| Compound | System | Method | Remark | Result |
|---|---|---|---|---|
| clean (100) surface of TiN | surface Ti atom (bonded to 5 N, and to P of the adsorbate; 0.1 Å below the adsorbate-free surface's top heavy atom) beside reacted PCl3 (split into Cl2P (on Ti) and Cl (on Ti)), surface coverage 0.86 nm⁻² | r²SCAN+rVV10 | other products may be lower | shortest bond length Ti-N 2.10 Å; longest bond length Ti-N 2.14 Å; bond length Ti-P (to the adsorbate) 2.63 Å |
| clean (110) surface of GaAs | Ti atom (bonded to 4 N, and to As of the surface) of intact adsorbed Ti(NMe2)4, surface coverage 0.74 nm⁻² | r²SCAN+rVV10 | - | shortest bond length Ti-N 1.88 Å; longest bond length Ti-N 2.14 Å; bond length Ti-As (to the surface) 2.87 Å; height above the adsorbate-free surface's top heavy atom 2.3 Å |